Calculated properties

With r2SCAN shifted to the HSE06 gap, we obtain for monoclinic EuY₃(PO₄)₄ (Cm, No. 8) a direct absorption onset at α = 1 μm⁻¹ of 3.56 eV, a calculated onset–gap separation (E_onset − E_gap) of 0.00 eV, a direct absorption onset at α = 10 μm⁻¹ of 9.52 eV, an α_dir(589 nm) of 0.00 per μm and a photovoltaic efficiency limit of a 0.5 μm film from direct optical transitions of 0.9 %.

Calculations on tetragonal Mg₄VPd₁₅ (P4/mmm, No. 123) with r²SCAN yield a vanadium 3d occupation number per atom of 3.7, a normalized first moment of the occupied V 3d projected density of states about EF of -2.05 eV, a palladium 4d occupation number per atom of 9.4 and a normalized first moment of the occupied Pd 4d projected density of states about EF of -2.67 eV.

With r2SCAN+U, we obtain for monoclinic Mn₄O₇F (Cc, No. 9) a net magnetization of 0.58 Bohr magnetons per atom.

With r2SCAN+rVV10, we obtain for orthorhombic C₂H₁₂N₆O₆S₂Zn (Fdd2, No. 43) a band gap pressure coefficient of 138 meV/GPa, a calculated dE_g/d ln V of -4.24 eV, a calculated direct-gap volume deformation potential aV of -4.22 eV and a bulk modulus of elasticity of 30.7 GPa.

With r²SCAN, we obtain for tetragonal BaIrZnAl₂ (P4/mmm, No. 123) a Ba magnetic moment of 0.08 Bohr magnetons and an Ir magnetic moment of 0.10 Bohr magnetons.

As measured, GdVO3 (Pnma) has a Curie-Weiss temperature of -5 K (Gd sublattice, fitted below the V ordering temperature). With r2SCAN+U, we obtain for GdVO3 (Pnma) a Curie transition temperature of 48 K, a mean-field estimate of the ordering temperature of 69 K, a ΘCW of -37 K, a spin wave (SW) bandwidth WSW of 31 meV, a spin-wave stiffness of 22 meV Å² and an exchange stiffness of 0.76 pJ/m.

With r2SCAN shifted to the HSE06 gap, we obtain for tetragonal LiAcNH (P4/nmm, No. 129) an ordinary refractive index at 589 nm of 2.67 and a real part of the refractive index for E ∥ c at 589 nm of 2.76.

With r2SCAN+rVV10, we obtain for monoclinic SnSe₃ (P2₁/m, No. 11) an elastic modulus c44 of 30.4 GPa, an elastic modulus c55 of 7.3 GPa, an elastic modulus c66 of 12.5 GPa, an elastic modulus c15 of -4.7 GPa, an elastic modulus c25 of 1.8 GPa and an elastic modulus c35 of 3.8 GPa.

Calculations on orthorhombic lead manganese tungstate (Pb₂MnWO₆) (Pnma, No. 62) with HSE yield a largest magnitude of the magnetisation integrated over one Mn-centred atomic sphere of 4.21 Bohr magnetons.

With r²SCAN, we obtain for tetragonal SrMgZn₂Ga (I4mm, No. 107) an E_f of -0.23 eV atom⁻¹.

With r²SCAN, we obtain for SrPdCu2Ga4 (R-3m) an ε′(633 nm) of -3.7 and an imaginary permittivity ε″ at 633 nm of 13.

Calculations on triclinic C₁₆H₂₂CdN₄O₈ (P1̄, No. 2) with r2SCAN+rVV10 yield an average net Bader charge per N atom of -1.09 e, an average net Bader charge per H atom of 0.29 e, an average net Bader charge per Cd atom of 1.38 e, an average net Bader charge per C atom of 0.42 e and an average net Bader charge per O atom of -1.27 e.

Calculations on rhombohedral SrHf₄(AsO₄)₆ (R3̄, No. 148) with r²SCAN yield an average Bader volume per Sr atom of 19.4 Å³, an average Bader volume per Hf atom of 10.0 Å³, an average Bader volume per As atom of 7.6 Å³ and an average Bader volume per O atom of 17.2 Å³.

With r²SCAN, we obtain for triclinic In₂Ga₅Al (P1̄, No. 2) an absorption cross section per unit volume of a small sphere in water from 400 to 700 nm of 4.7 μm²/μm³ and an absorption cross section per unit volume of a small sphere in water from 700 to 1350 nm of 1.7 μm²/μm³.

With r²SCAN, we obtain for orthorhombic Ho₂Nb₃Ge₄ (Pnma, No. 62) a density of states at the Fermi level of 0.33 per eV per atom.

Calculations on tetragonal Cs₂TlCd₂F₇ (I4/mmm, No. 139) with r²SCAN yield a cadmium 4d occupation number per atom of 9.9, a VBM-referenced center of mass of the occupied Cd 4d partial DOS of -5.10 eV, a fluorine 2p occupation number per atom of 5.8 and a VBM-referenced center of mass of the occupied F 2p partial DOS of -1.72 eV.